Computed values

YMgCu4 (F-43m), element: Cu by r2SCAN, with a core hole => mean Cu 2p3/2 core-level binding energy from core-hole calculations 932.98 eV, range of Cu 2p3/2 core-level binding energies across sites 0.00 eV